Relaxed structures from a DFT study of these cases:
- H2 adsorbed on amorphous HfO2 with 6.7 OH per nm², carrying the product of WCl5 → WCl4* + Cl*
- the reaction WCl4* + H2 → WHCl3* + HCl on amorphous HfO2 with 6.7 OH per nm², carrying the product of WCl5 → WCl4* + Cl*

They can include metastable forms and reference structures, such as a clean host or a free molecule. Learned potentials proposed many of the starting structures, and made any amorphous part.

A slab (Cl5H14Hf28O63W, net moment 1 μB), relaxed in r2SCAN+rVV10 with the first 49 atoms held:
111
Lattice="11.0452 0 0 -0.3012 10.8186 0 0 0 30" pbc="T T F"
H 3.936 6.808 6
O 4.146 7.474 6.655
H 0.503 1.544 7.021
H 2.618 3.776 7.006
O 1.034 0.885 7.479
O 1.971 3.436 7.627
H 6.892 8.544 7.691
O 1.544 9.102 7.87
O 9.528 8.735 8.066
Hf 3.057 7.979 8.209
H 4.377 10.627 8.22
O 2.018 6.307 8.3
O 4.565 9.685 8.312
O 6.901 8.256 8.61
Hf -0.088 9.996 8.558
O 10.165 4.413 8.75
Hf 2.333 1.742 8.914
O 4.261 1.958 8.916
Hf 1.026 4.792 8.981
H 6.879 6.044 8.958
O 9.872 0.572 9.287
O 6.962 5.309 9.578
O 7.57 2.533 9.751
Hf 8.725 8.243 9.782
O 1.72 0.124 9.932
Hf 5.617 9.168 10.042
O 1.548 3.061 10.13
Hf 8.717 4.309 10.109
O 3.958 7.954 10.117
Hf 5.618 2.347 10.356
O 9.403 6.454 10.39
O 10.53 9.066 10.431
O 5.564 0.263 10.567
Hf 8.797 1.012 10.78
O 7.66 9.826 10.836
O 0.983 5.385 10.872
O 5.046 4.194 10.951
O 6.887 7.56 10.973
O 9.74 2.813 11.216
Hf 6.206 5.764 11.69
O 1.466 8.172 11.661
Hf 0.732 10.249 11.7
Hf -0.152 6.857 11.828
Hf 0.517 3.438 11.92
O 7.726 4.499 11.956
O 4.279 2.08 12.061
O 6.846 1.814 12.203
Hf 3.387 7.977 12.179
O 5.192 9.052 12.168
O 9.958 0.162 12.256
O 0.981 1.474 12.334
O 4.178 6.118 12.329
Hf 5.169 0.304 12.638
O 10.292 5.043 12.581
O 2.796 10.177 12.551
Hf 4.02 4.003 12.766
O 9.403 8.107 12.798
Hf 7.381 8.682 12.771
O 2.085 3.868 13.163
O 6.786 6.852 13.497
O 6.692 10.447 13.523
Hf 7.47 3.133 13.601
O 5.766 4.273 13.608
O 0.45 9.905 13.728
O 0.404 6.872 13.898
Hf 10.772 1.059 13.977
O 8.843 1.726 14.245
O -0.088 3.15 14.179
O 3.02 8.115 14.242
O 4.422 0.167 14.524
Hf 10.233 5.144 14.562
O 8.268 4.736 14.742
Hf 10.154 8.607 14.748
Hf 2.251 10.087 14.752
H 5.757 4.953 14.868
O 7.922 8.731 14.886
O 6.528 1.89 15.043
O 3.217 5.225 14.978
O 1.552 1.222 15.063
Hf 7.906 0.167 15.17
Hf 1.815 3.299 15.154
O 3.877 2.9 15.261
Hf 7.475 6.639 15.416
Hf 1.916 6.813 15.366
O 9.61 10.52 15.372
O 9.502 6.84 15.581
O 0.776 5.055 15.759
O 5.83 5.382 15.811
O 0.996 8.616 15.858
Hf 4.913 1.352 16.078
Hf 4.144 4.641 16.688
O 3.11 10.709 16.698
O 6.546 0.064 16.766
O 2.359 3.571 17.216
O 3.027 6.43 17.16
H 6.139 10.017 17.201
Cl 9.843 2.782 17.41
O 8.121 5.42 17.39
Cl 6.429 7.875 17.402
O 5.06 2.87 17.542
H 2.522 10.754 17.458
H 1.653 4.035 17.695
H 2.988 6.849 18.023
H 5.817 2.89 18.149
H 5.556 6.292 18.395
W 8.913 4.585 18.637
O 5.071 5.449 18.587
Cl 0.034 5.352 18.93
H 5.659 4.918 19.146
Cl 7.433 2.993 19.538
Cl 8.319 5.892 20.458

A slab (Cl5H16Hf28O63W, net moment 1 μB), relaxed in r2SCAN+rVV10 with the first 49 atoms held:
113
Lattice="11.0452 0 0 -0.3012 10.8186 0 0 0 30" pbc="T T F"
H 3.936 6.808 6
O 4.146 7.474 6.655
H 0.503 1.544 7.021
H 2.618 3.776 7.006
O 1.034 0.885 7.479
O 1.971 3.436 7.627
H 6.892 8.544 7.691
O 1.544 9.102 7.87
O 9.528 8.735 8.066
Hf 3.057 7.979 8.209
H 4.377 10.627 8.22
O 2.018 6.307 8.3
O 4.565 9.685 8.312
O 6.901 8.256 8.61
Hf -0.088 9.996 8.558
O 10.165 4.413 8.75
Hf 2.333 1.742 8.914
O 4.261 1.958 8.916
Hf 1.026 4.792 8.981
H 6.879 6.044 8.958
O 9.872 0.572 9.287
O 6.962 5.309 9.578
O 7.57 2.533 9.751
Hf 8.725 8.243 9.782
O 1.72 0.124 9.932
Hf 5.617 9.168 10.042
O 1.548 3.061 10.13
Hf 8.717 4.309 10.109
O 3.958 7.954 10.117
Hf 5.618 2.347 10.356
O 9.403 6.454 10.39
O 10.53 9.066 10.431
O 5.564 0.263 10.567
Hf 8.797 1.012 10.78
O 7.66 9.826 10.836
O 0.983 5.385 10.872
O 5.046 4.194 10.951
O 6.887 7.56 10.973
O 9.74 2.813 11.216
Hf 6.206 5.764 11.69
O 1.466 8.172 11.661
Hf 0.732 10.249 11.7
Hf -0.152 6.857 11.828
Hf 0.517 3.438 11.92
O 7.726 4.499 11.956
O 4.279 2.08 12.061
O 6.846 1.814 12.203
Hf 3.387 7.977 12.179
O 5.192 9.052 12.168
O 9.935 0.163 12.266
O 0.968 1.467 12.33
O 4.179 6.115 12.324
O 2.787 10.172 12.529
Hf 5.167 0.304 12.635
O 10.316 5.042 12.625
Hf 4.034 4.002 12.791
O 9.402 8.096 12.807
Hf 7.386 8.715 12.753
O 2.095 3.871 13.157
O 6.744 6.891 13.461
O 6.697 10.463 13.533
Hf 7.477 3.121 13.6
O 5.789 4.28 13.628
O 0.44 9.893 13.725
O 0.401 6.875 13.921
Hf 10.758 1.049 13.98
O -0.066 3.135 14.184
O 3.043 8.133 14.237
O 8.845 1.739 14.296
O 4.373 0.205 14.491
Hf 10.251 5.112 14.629
O 8.244 4.79 14.681
Hf 2.237 10.092 14.742
Hf 10.166 8.585 14.759
H 5.836 4.932 14.886
O 3.299 5.261 14.938
O 7.922 8.723 14.872
O 1.553 1.215 15.044
O 6.531 1.868 15.076
Hf 1.847 3.276 15.128
Hf 7.898 0.15 15.216
O 3.903 2.903 15.179
Hf 7.49 6.658 15.317
Hf 1.948 6.818 15.347
O 9.612 10.498 15.364
O 9.499 6.815 15.633
O 0.876 5.053 15.744
O 5.92 5.381 15.833
O 1.01 8.608 15.857
Hf 4.886 1.341 16.063
Hf 4.187 4.661 16.64
O 6.009 10.607 16.555
O 9.773 3.847 16.652
O 3.057 10.732 16.693
H 5.887 9.735 16.957
O 3.069 6.438 17.137
O 2.489 3.517 17.178
H 2.72 0.014 17.407
O 5.184 2.899 17.496
Cl 6.824 7.673 17.552
H 1.833 3.856 17.807
Cl 8.194 1.407 17.915
H 6.081 2.949 17.855
H 2.992 6.807 18.02
Cl 0.29 1.486 18.196
W 9.743 3.169 18.2
H 5.6 6.263 18.356
O 5.066 5.45 18.56
H 5.695 4.853 18.992
Cl 8.013 4.296 19.325
Cl 0.211 4.507 19.364
H 9.811 1.696 20.721
H 9.425 2.283 20.973

A slab (Cl5H16Hf28O63W, net moment 1 μB), relaxed in r2SCAN+rVV10 with the first 49 atoms held:
113
Lattice="11.0452 0 0 -0.3012 10.8186 0 0 0 30" pbc="T T F"
H 3.936 6.808 6
O 4.146 7.474 6.655
H 0.503 1.544 7.021
H 2.618 3.776 7.006
O 1.034 0.885 7.479
O 1.971 3.436 7.627
H 6.892 8.544 7.691
O 1.544 9.102 7.87
O 9.528 8.735 8.066
Hf 3.057 7.979 8.209
H 4.377 10.627 8.22
O 2.018 6.307 8.3
O 4.565 9.685 8.312
O 6.901 8.256 8.61
Hf -0.088 9.996 8.558
O 10.165 4.413 8.75
Hf 2.333 1.742 8.914
O 4.261 1.958 8.916
Hf 1.026 4.792 8.981
H 6.879 6.044 8.958
O 9.872 0.572 9.287
O 6.962 5.309 9.578
O 7.57 2.533 9.751
Hf 8.725 8.243 9.782
O 1.72 0.124 9.932
Hf 5.617 9.168 10.042
O 1.548 3.061 10.13
Hf 8.717 4.309 10.109
O 3.958 7.954 10.117
Hf 5.618 2.347 10.356
O 9.403 6.454 10.39
O 10.53 9.066 10.431
O 5.564 0.263 10.567
Hf 8.797 1.012 10.78
O 7.66 9.826 10.836
O 0.983 5.385 10.872
O 5.046 4.194 10.951
O 6.887 7.56 10.973
O 9.74 2.813 11.216
Hf 6.206 5.764 11.69
O 1.466 8.172 11.661
Hf 0.732 10.249 11.7
Hf -0.152 6.857 11.828
Hf 0.517 3.438 11.92
O 7.726 4.499 11.956
O 4.279 2.08 12.061
O 6.846 1.814 12.203
Hf 3.387 7.977 12.179
O 5.192 9.052 12.168
O 9.956 0.163 12.258
O 0.981 1.474 12.335
O 4.179 6.118 12.328
O 2.795 10.177 12.549
Hf 5.167 0.304 12.637
O 10.291 5.043 12.581
Hf 4.021 4.003 12.77
O 9.402 8.107 12.798
Hf 7.38 8.682 12.771
O 2.085 3.871 13.161
O 6.787 6.851 13.499
O 6.692 10.447 13.521
Hf 7.472 3.133 13.601
O 5.77 4.274 13.608
O 0.448 9.905 13.728
O 0.403 6.875 13.897
Hf 10.77 1.059 13.977
O 10.955 3.148 14.179
O 3.02 8.116 14.241
O 8.842 1.727 14.253
O 4.422 0.162 14.523
Hf 10.232 5.145 14.56
Hf 10.154 8.607 14.747
O 8.269 4.734 14.751
Hf 2.249 10.085 14.753
H 5.766 4.947 14.872
O 7.921 8.732 14.887
O 6.525 1.889 15.039
O 3.223 5.231 14.973
O 1.55 1.221 15.064
Hf 1.815 3.295 15.148
Hf 7.903 0.165 15.17
O 3.876 2.9 15.247
Hf 7.475 6.641 15.418
Hf 1.917 6.812 15.364
O 9.609 10.519 15.374
O 9.501 6.84 15.58
O 0.78 5.051 15.748
O 5.839 5.375 15.816
O 0.997 8.616 15.857
Hf 4.911 1.352 16.073
Hf 4.143 4.643 16.683
O 3.108 10.709 16.697
O 6.545 0.068 16.767
O 2.357 3.573 17.21
O 3.026 6.431 17.157
H 6.134 10.02 17.199
O 8.135 5.455 17.423
Cl 6.409 7.88 17.392
Cl 9.857 2.804 17.494
O 5.052 2.869 17.534
H 2.521 10.754 17.457
H 1.653 4.049 17.68
H 2.971 6.839 18.025
H 5.815 2.898 18.136
H 5.542 6.289 18.395
O 5.066 5.441 18.584
W 8.946 4.643 18.672
Cl 0.055 5.498 18.816
H 5.675 4.896 19.108
Cl 7.362 3.118 19.551
Cl 8.428 5.947 20.515
H 10.332 2.814 20.606
H 10.248 3.399 21.06

A slab (Cl5H14Hf28O63W, net moment 1 μB), relaxed in r2SCAN+rVV10 with the first 49 atoms held:
111
Lattice="11.0452 0 0 -0.3012 10.8186 0 0 0 30" pbc="T T F"
H 3.936 6.808 6
O 4.146 7.474 6.655
H 0.503 1.544 7.021
H 2.618 3.776 7.006
O 1.034 0.885 7.479
O 1.971 3.436 7.627
H 6.892 8.544 7.691
O 1.544 9.102 7.87
O 9.528 8.735 8.066
Hf 3.057 7.979 8.209
H 4.377 10.627 8.22
O 2.018 6.307 8.3
O 4.565 9.685 8.312
O 6.901 8.256 8.61
Hf -0.088 9.996 8.558
O 10.165 4.413 8.75
Hf 2.333 1.742 8.914
O 4.261 1.958 8.916
Hf 1.026 4.792 8.981
H 6.879 6.044 8.958
O 9.872 0.572 9.287
O 6.962 5.309 9.578
O 7.57 2.533 9.751
Hf 8.725 8.243 9.782
O 1.72 0.124 9.932
Hf 5.617 9.168 10.042
O 1.548 3.061 10.13
Hf 8.717 4.309 10.109
O 3.958 7.954 10.117
Hf 5.618 2.347 10.356
O 9.403 6.454 10.39
O 10.53 9.066 10.431
O 5.564 0.263 10.567
Hf 8.797 1.012 10.78
O 7.66 9.826 10.836
O 0.983 5.385 10.872
O 5.046 4.194 10.951
O 6.887 7.56 10.973
O 9.74 2.813 11.216
Hf 6.206 5.764 11.69
O 1.466 8.172 11.661
Hf 0.732 10.249 11.7
Hf -0.152 6.857 11.828
Hf 0.517 3.438 11.92
O 7.726 4.499 11.956
O 4.279 2.08 12.061
O 6.846 1.814 12.203
Hf 3.387 7.977 12.179
O 5.192 9.052 12.168
O 9.959 0.162 12.256
O 0.982 1.473 12.335
O 4.179 6.119 12.33
Hf 5.169 0.304 12.637
O 10.292 5.043 12.581
O 2.796 10.178 12.551
Hf 4.02 4.002 12.769
O 9.402 8.105 12.799
Hf 7.381 8.682 12.771
O 2.085 3.87 13.164
O 6.788 6.851 13.497
O 6.692 10.447 13.523
Hf 7.471 3.133 13.6
O 5.767 4.274 13.608
O 0.45 9.905 13.728
O 0.405 6.872 13.898
Hf 10.771 1.059 13.976
O 8.843 1.725 14.243
O -0.088 3.15 14.178
O 3.02 8.116 14.242
O 4.422 0.168 14.524
Hf 10.235 5.143 14.561
O 8.269 4.737 14.739
Hf 10.155 8.607 14.748
Hf 2.251 10.088 14.752
H 5.759 4.953 14.868
O 7.922 8.731 14.886
O 6.528 1.891 15.044
O 3.219 5.228 14.978
O 1.552 1.222 15.062
Hf 7.906 0.167 15.171
Hf 1.815 3.298 15.154
O 3.877 2.901 15.255
Hf 7.477 6.638 15.416
Hf 1.916 6.813 15.365
O 9.61 10.52 15.371
O 9.503 6.839 15.581
O 0.778 5.054 15.759
O 5.832 5.382 15.812
O 0.995 8.616 15.858
Hf 4.913 1.354 16.076
Hf 4.144 4.644 16.687
O 3.109 10.711 16.698
O 6.544 0.064 16.765
O 2.362 3.57 17.214
O 3.027 6.431 17.16
H 6.137 10.018 17.202
Cl 9.865 2.77 17.394
O 8.127 5.402 17.388
Cl 6.439 7.873 17.406
O 5.059 2.873 17.54
H 2.52 10.757 17.457
H 1.655 4.03 17.696
H 2.984 6.847 18.025
H 5.82 2.893 18.144
H 5.56 6.295 18.394
W 8.917 4.559 18.63
O 5.071 5.454 18.587
Cl 0.034 5.336 18.94
H 5.653 4.927 19.154
Cl 7.45 2.946 19.511
Cl 8.305 5.847 20.46

A slab (Cl4H15Hf28O63W, net moment 1 μB), relaxed in r2SCAN+rVV10 with the first 49 atoms held:
111
Lattice="11.0452 0 0 -0.3012 10.8186 0 0 0 30" pbc="T T F"
H 3.936 6.808 6
O 4.146 7.474 6.655
H 0.503 1.544 7.021
H 2.618 3.776 7.006
O 1.034 0.885 7.479
O 1.971 3.436 7.627
H 6.892 8.544 7.691
O 1.544 9.102 7.87
O 9.528 8.735 8.066
Hf 3.057 7.979 8.209
H 4.377 10.627 8.22
O 2.018 6.307 8.3
O 4.565 9.685 8.312
O 6.901 8.256 8.61
Hf -0.088 9.996 8.558
O 10.165 4.413 8.75
Hf 2.333 1.742 8.914
O 4.261 1.958 8.916
Hf 1.026 4.792 8.981
H 6.879 6.044 8.958
O 9.872 0.572 9.287
O 6.962 5.309 9.578
O 7.57 2.533 9.751
Hf 8.725 8.243 9.782
O 1.72 0.124 9.932
Hf 5.617 9.168 10.042
O 1.548 3.061 10.13
Hf 8.717 4.309 10.109
O 3.958 7.954 10.117
Hf 5.618 2.347 10.356
O 9.403 6.454 10.39
O 10.53 9.066 10.431
O 5.564 0.263 10.567
Hf 8.797 1.012 10.78
O 7.66 9.826 10.836
O 0.983 5.385 10.872
O 5.046 4.194 10.951
O 6.887 7.56 10.973
O 9.74 2.813 11.216
Hf 6.206 5.764 11.69
O 1.466 8.172 11.661
Hf 0.732 10.249 11.7
Hf -0.152 6.857 11.828
Hf 0.517 3.438 11.92
O 7.726 4.499 11.956
O 4.279 2.08 12.061
O 6.846 1.814 12.203
Hf 3.387 7.977 12.179
O 5.192 9.052 12.168
O 9.952 0.167 12.263
O 0.979 1.475 12.336
O 4.179 6.118 12.328
Hf 5.166 0.304 12.64
O 10.291 5.04 12.576
O 2.797 10.177 12.552
Hf 4.02 4.005 12.76
O 9.403 8.109 12.796
Hf 7.379 8.672 12.774
O 2.085 3.867 13.159
O 6.79 6.844 13.504
O 6.692 10.445 13.511
Hf 7.467 3.131 13.605
O 5.761 4.264 13.609
O 0.449 9.91 13.728
O 0.406 6.871 13.894
Hf 10.771 1.061 13.98
O 10.952 3.149 14.196
O 3.016 8.113 14.243
O 8.843 1.731 14.279
O 4.423 0.172 14.529
Hf 10.226 5.155 14.553
O 8.27 4.726 14.746
Hf 10.154 8.613 14.746
Hf 2.252 10.088 14.756
H 5.751 4.948 14.876
O 7.919 8.735 14.888
O 6.519 1.88 15.035
O 3.206 5.22 14.981
O 1.55 1.226 15.068
Hf 1.823 3.309 15.148
Hf 7.897 0.15 15.163
O 3.874 2.897 15.289
Hf 7.474 6.631 15.441
Hf 1.91 6.813 15.368
O 9.609 10.522 15.38
O 9.5 6.847 15.563
O 0.76 5.041 15.758
O 5.823 5.375 15.816
O 0.993 8.62 15.854
Hf 4.918 1.353 16.092
Hf 4.137 4.643 16.702
O 3.117 10.703 16.701
O 6.564 0.075 16.778
O 2.331 3.594 17.226
O 3.007 6.437 17.155
H 6.155 10.026 17.212
O 8.161 5.464 17.382
Cl 6.371 7.895 17.374
H 2.547 10.716 17.475
O 5.073 2.877 17.551
H 1.649 4.116 17.675
H 2.915 6.818 18.032
H 5.793 2.936 18.201
H 5.445 6.332 18.402
O 4.998 5.471 18.59
H 9.66 3.532 18.657
Cl -0.013 5.86 18.772
W 8.866 5.023 18.878
H 5.63 4.943 19.121
Cl 7.191 3.569 19.769
Cl 8.481 6.363 20.724
